r2SCAN+rVV10 predicts that the plutonium bromide Pu2Br5 (space group P2_1/m, no. 11) has a sizes of spin moments (with spin-orbit coupling, Pu) of 5.01 μB and a net spin moment (with spin-orbit coupling) of 10.72 μB per formula unit.
DFT-r2SCAN predicts that the strontium neptunium zirconium oxide SrNpZrO6 (space group P-31c, no. 163) has a sizes of spin moments (with spin-orbit coupling, Np) of 0.93 μB and a net spin moment (with spin-orbit coupling) of 0.94 μB per formula unit.
DFT-r2SCAN gives the rubidium uranium plutonium oxide Rb2U3PuO12 (space group R-3m, no. 166) a sizes of spin moments (with spin-orbit coupling, Pu) of 3.33 μB and a net spin moment (with spin-orbit coupling) of 3.80 μB per formula unit.
r2SCAN+rVV10 gives the potassium silver plutonium chloride KAgPu2Cl8 (space group P2/m, no. 10) a sizes of spin moments (with spin-orbit coupling, Pu) of 4.52 μB.
r2SCAN+U predicts that CaFeO2I (space group C2/m, no. 12) has a sizes of spin moments (with spin-orbit coupling, Fe) of 3.81 μB.
r2SCAN+rVV10 predicts that KCmSiSe4 (space group P2_1, no. 4) has a sizes of spin moments (with spin-orbit coupling, Cm) of 6.62 μB.
r2SCAN+U gives the potassium silver neptunium chloride KAg2NpCl8 (space group P-1, no. 2) a sizes of spin moments (with spin-orbit coupling, Ag) of 0.15 μB and a sizes of spin moments (with spin-orbit coupling, Np) of 2.73 μB.
r2SCAN+U predicts that the calcium actinium vanadium oxide CaAc2VO6 (space group P2_1/c, no. 14) has a sizes of spin moments (with spin-orbit coupling, V) of 0.78 μB.
r2SCAN+U+rVV10 gives the mercury molybdenum chloride HgMoCl5 (space group P-1, no. 2) a sizes of spin moments (with spin-orbit coupling, Mo) of 2.09 μB.
r2SCAN+rVV10 gives the francium potassium plutonium bromide Fr2KPuBr6 (space group Fm-3m, no. 225) a sizes of spin moments (with spin-orbit coupling, Pu) of 4.61 μB and a net spin moment (with spin-orbit coupling) of 4.85 μB per formula unit.
r2SCAN+U predicts that the actinium neptunium oxide Ac3NpO7 (space group Cmcm, no. 63) has a sizes of spin moments (with spin-orbit coupling, Np) of 1.70 μB and a net spin moment (with spin-orbit coupling) of 1.86 μB per formula unit.
r2SCAN+rVV10 gives YUS4 (space group C2/m) a sizes of spin moments (with spin-orbit coupling, U) of 1.08 μB.
DFT-r2SCAN gives CoNiIrGa (space group F-43m) a sizes of spin moments (with spin-orbit coupling, Co) of 1.73 μB, a sizes of spin moments (with spin-orbit coupling, Ni) of 0.89 μB, a sizes of spin moments (with spin-orbit coupling, Ir) of 0.26 μB and a net spin moment (with spin-orbit coupling) of 2.63 μB per formula unit.
r2SCAN+U predicts that CrTa2O5N (space group Pc, no. 7) has a sizes of spin moments (with spin-orbit coupling, Cr) of 2.44 μB.
DFT-r2SCAN predicts that AcCuPuO6 (space group C2) has a sizes of spin moments (with spin-orbit coupling, Cu) of 0.64 μB and a sizes of spin moments (with spin-orbit coupling, Pu) of 1.06 μB.
r2SCAN+U predicts that Tl3TiF6 (space group Immm) has a sizes of spin moments (with spin-orbit coupling, Ti) of 0.72 μB and a net spin moment (with spin-orbit coupling) of 1.00 μB per formula unit.